Computed values

| Crystal | Case | Theory | Remark | Quadrupole coupling C_Q of ¹⁷O [MHz] |
|---|---|---|---|---|
| amorphous-phase InGaZnO$_4$ | O atom (bonded to 2 In and 2 Ga; 3.44 Å from the defect) at interstitial H (charge -1; as a hydroxyl; nearest metals In at 2.6 Å, Zn at 2.6 Å, Ga at 2.7 Å, Ga at 2.8 Å and In at 3.0 Å) | HSE06 on r2SCAN geometries | such values missed their lab check; a learned potential made the glass; metals trap two of the electrons, and in HSE06 such forms are almost never as stable as charge +1; includes a lasting rearrangement of the glass | 2.37 |